First-principles data

When As4 Ga7 Sb3 (R3m) is calculated with GAM, the E$_{form}$ is -0.22 eV atom⁻¹. We ran MACE-MPA-0 (machine-learned potential) on Cs$_2$Li$_4$BiSb (cesium lithium bismuth antimonide) (Pmm2) and found that its G$_{VRH}$ is 11.47 GPa, its modulus of elasticity (Hill average) is 28.11 GPa, its polycrystalline Poisson's ratio ν (Hill average) is 0.226, its polycrystalline longitudinal elastic wave velocity v$_l$ is 2.897 km/s, its isotropic aggregate V$_S$ is 1.724 km/s and its Debye temperature Θ$_D$ from the average sound velocity is 176.1 K. We ran MACE-MPA-0 (machine-learned potential) on Hg1 Na2 Se4 Si1 (I$\bar{4}$2m) (remark: without LO-TO splitting) and found that its maximum zone-center phonon frequency (no LO-TO splitting) is 398 cm^-1. We ran r²SCAN+SOC on Tl$_2$CdZnF$_6$ (thallium cadmium zinc fluoride) (P4/mmm) (+2.4% (001) biaxial strain, out-of-plane dimension fixed) and found that its strain-induced change in total energy is 9.045 meV atom⁻¹ and its mean in-plane stress (negative in compression) is 3.615 GPa. We ran DFT (r2SCAN) on Cd1 Ge1 S4 Tl2 (I$\bar{4}$2m) (remark: doubtful) and found that its mean electronic dielectric constant ε$_∞$ is 6.812 and its n$_∞$ (orientational average) is 2.610. When As1 Ca2 Cu2 P1 (P$\bar{6}$m2) (-1.6% axial strain in the [1$\bar{1}$00] direction) is calculated with DFT (r2SCAN), the mean strain normal to the load axis is 0.412 %. We ran DFT (r2SCAN) on RbNaS (F-43m) and found that its computed band gap is 2.46 eV. When LaCuGe3 (I4mm) is calculated with DFT (LDA), the average volume per atom is 18.6 Å³/atom.